DFT results

When gaseous Si(O)MeCl (name: chloro(methyl)oxosilicon) is calculated with binary-encounter-Bethe (BEB) theory on Hartree-Fock orbitals with an ωB97M-V threshold (remark: not checked against measurements), the peak electron-impact TICS is 9.71 Å² and the electron energy at the ionization cross section maximum is 78 eV.

When gaseous Ni(CO)2(thf)⁻ (doublet, in loosely held pieces, anion of: dicarbonyl(tetrahydrofuran)nickel) is calculated with ωB97X-D3(BJ), the zero-point energy is 3.618 eV.

When the reaction Mo(CO)6 → Mo(CO)5* + CO at a full inhibitor layer of HCOOH (bound by HCOOH + OH* → CHO2* + H2O; 4.1 per nm²), less one molecule per cell, on a-SiO<sub>2</sub> with a surface OH coverage of 4.1 per nm² (1.45 nm² supercell, gas pressure 10 Pa) is calculated with transition-state theory on optB88-vdW//r²SCAN+rVV10 (remark: not checked against measurements; one patch of a glass that a learned potential made; the slab has a lower form; with estimated vibrations), the log10 of the surface reaction rate constant relative to the adsorbed state, k in s⁻¹, T = 250 °C is -5.2.

When hydrogen interstitial (H_i) in a-InGaZnO<sub>4</sub> quenched at a rate of 270 K/ps (Δμ = 0 relative to ½H<sub>2</sub>, E<sub>F</sub> = CBM, sample 2 with 168 atoms) is calculated with HISS (remark: a learned potential made the glass; not checked against measurements; includes a lasting rearrangement of the glass), the formation energy of a hydroxyl with two nearby trapped electrons at the most stable site in charge state -1 is -0.35 eV.